According to r2SCAN meta-GGA, nickel digermanide (NiGe2) in Cmce (strained +1.5% in shear between [100] and [010]) has a mean distance to the nearest neighbour of 2.476 Å, a shortest distance from Ge to its first shell of neighbours of 2.473 Å and a longest distance from Ge to its first shell of neighbours of 3.062 Å.
According to LMBJ, Mg5S2SeTe2 in C2/m has a hole mass (harmonic mean over directions) of 0.477 m_e.
According to r2SCAN meta-GGA, CoPd5 in Cmmm (at 7.5 GPa) (remark: doubtful: the run may have ended in a false, metastable or unconverged electronic or spin state) has a density of states within about 0.2 eV of the Fermi level of 1.027 states/eV per atom, a spin polarisation near the Fermi level of -61.36 % and a largest spin moment on one atom of 2.304 μB.
According to evGW0@r²SCAN, AlInP2 in P3m1 (same cell size and shape as InAlAs2) has a calculated smallest direct gap of 1.930 eV. When Al0.5In0.5P (alloy, F-43m) is measured, the smallest direct gap is 2.61 eV (film, 6e+17 carriers per cm³, p-type cladding layer in laser structure, photoreflectance).